Compound; Space group; Functional; Result
RbKS₅; Cm; PBEsol; ε(0) 6.3
Y₂IrCuC; P4/mmm; PBEsol; "elastic modulus C33 478.1 GPa; elastic modulus C44 38.98 GPa; polarization-averaged intraband plasma energy 4.024 eV; unscreened plasma energy in the basal plane 3.904 eV; Drude plasma energy ħω_p along the c axis 4.252 eV; product of resistivity and electron mean free path, averaged over directions 19.30 10⁻¹⁶ Ω m²"